Calculated properties

HfCp(NMe2)3 adsorbed on bare β-Mo2N(001), intact molecule, surface coverage 0.69 nm^-2
functional: r2SCAN+rVV10
remark: partly dissociated, with a bond stretched by over 18%; the surface is metastable, as it has a lower form
shortest bond from adsorbate C to surface Mo: 2.22 Å
shortest bond from adsorbate Hf to surface N: 2.31 Å
shortest bond from adsorbate H to surface Mo: 2.03 Å
largest Hf-C bond length change upon adsorption: 1.559 Å
largest Hf-N bond length change upon adsorption: 0.137 Å